Computed values

formula; system; method; remark; isotropic static electronic polarizability [Å^3]
gaseous WCp(CO)(NO); name: carbonyl(cyclopentadienyl)(nitrosyl)tungsten; ωB97M-V without VV10//ωB97X-D3(BJ); "not checked against measurements; a ground state's spin is unsure"; 18.8
gaseous BiS; name: bismuth monosulfide; ωB97M-V without VV10//ωB97X-D3(BJ); not checked against measurements; 10.3
gaseous AlMe(NEt2); name: (diethylamido)(methyl)aluminium; ωB97M-V without VV10//ωB97X-D3(BJ); not checked against measurements; 16.8
gaseous IrF(CO)2; name: dicarbonylfluoroiridium; ωB97M-V without VV10//ωB97X-D3(BJ); not checked against measurements; 9.43
gaseous RuO2I; name: iododioxoruthenium; ωB97M-V without VV10//ωB97X-D3(BJ); not checked against measurements; 11.9
gaseous Si(iBu)Cl2; name: dichloro(isobutyl)silicon; ωB97M-V without VV10//ωB97X-D3(BJ); not checked against measurements; 16.0
gaseous ZrCpCl2; name: dichloro(cyclopentadienyl)zirconium; ωB97M-V without VV10//ωB97X-D3(BJ); not checked against measurements; 17.8
gaseous Ru(CO)(PF3); name: carbonyl(trifluorophosphine)ruthenium; ωB97M-V without VV10//ωB97X-D3(BJ); "not checked against measurements; a ground state's spin is unsure"; 11.4
gaseous BMe2(PH3); name: dimethyl(phosphine)boron; ωB97M-V without VV10//ωB97X-D3(BJ); not checked against measurements; 11.6
gaseous MgH(NEtMe); name: (ethylmethylamido)hydridomagnesium; ωB97M-V without VV10//ωB97X-D3(BJ); not checked against measurements; 11.6
gaseous ZrOBr2; name: dibromooxozirconium; ωB97M-V without VV10//ωB97X-D3(BJ); not checked against measurements; 12.4
gaseous SnMe2(OH)2; name: dihydroxodimethyltin; ωB97M-V without VV10//ωB97X-D3(BJ); not checked against measurements; 10.8
gaseous Ga(EtCp)Me2; name: (ethylcyclopentadienyl)dimethylgallium; ωB97M-V without VV10//ωB97X-D3(BJ); not checked against measurements; 20.1
gaseous Ni(OH)2; name: dihydroxonickel; ωB97M-V without VV10//ωB97X-D3(BJ); not checked against measurements; 5.28
gaseous IF5; name: iodine pentafluoride; ωB97M-V without VV10//ωB97X-D3(BJ); not checked against measurements; 6.29
gaseous CClI; name: chloroiodomethylene; ωB97M-V without VV10//ωB97X-D3(BJ); not checked against measurements; 9.70
gaseous MoCp2(OMe); name: bis(cyclopentadienyl)(methoxo)molybdenum; ωB97M-V without VV10//ωB97X-D3(BJ); not checked against measurements; 23.2
gaseous AlCl3(SMe2); name: trichloro(dimethyl sulfide)aluminium; ωB97M-V without VV10//ωB97X-D3(BJ); not checked against measurements; 16.4
gaseous OAc; name: the neutral radical of the acetato ligand; ωB97M-V without VV10//ωB97X-D3(BJ); not checked against measurements; 5.93
gaseous SiCl(NH3); name: amminechlorosilicon; ωB97M-V without VV10//ωB97X-D3(BJ); not checked against measurements; 10.2
gaseous RuCp(allyl); name: (allyl)(cyclopentadienyl)ruthenium; ωB97M-V without VV10//ωB97X-D3(BJ); not checked against measurements; 18.0
gaseous CF3; name: trifluoromethyl radical; ωB97M-V without VV10//ωB97X-D3(BJ); not checked against measurements; 2.71
gaseous MoHCl4; name: tetrachlorohydridomolybdenum; ωB97M-V without VV10//ωB97X-D3(BJ); not checked against measurements; 16.2
gaseous Sn(NH2)3; name: triamidotin; ωB97M-V without VV10//ωB97X-D3(BJ); not checked against measurements; 11.6